First-principles data

crystal, system, theory, remark, most stable charge state from the valence-band maximum to the conduction-band minimum of bixbyite In2O3 [e]
near-interface hydrogen interstitial in a-Al2O3/bixbyite-In2O3(001), "interface 1, 2.1 Å deep in bixbyite In2O3, binds 1 O when in charge state +1 and 1 In when in charge state -1", HISS, one site in one model; shallow levels aren't counted; its depth differs with its charge, 1